Simulation summary

With r2SCAN on r2SCAN+rVV10 geometries, we obtain for intact adsorbed SiMe3(NMe2) on bare β-Ga2O3(010) (coverage 0.73 per nm²) (remark: the surface is metastable, as it has a lower form) a change in the vacuum energy level from the adsorbate-free to the adsorbate-covered surface of -1.24 eV.
Calculations on the band of the antisymmetric C-H stretch of CH3 bonded to Si (6 modes per cell) at the reacting site before the step O-SiMe3* + SiH2Cl2 → O-SiH2Cl* + SiMe3Cl (earlier: SiMe3(NMe2) binds at O-H and loses NMe2 as HNMe2) on alpha-cristobalite SiO$_{2}$ (101) surface carrying 4.9 × 10¹⁴ single silanols/cm² (1.6 nm² supercell) with PBEsol (remark: such values missed their lab check in r2SCAN+rVV10) yield an ω$_{harm}$ (intensity-weighted mean) of 3036 cm^-1.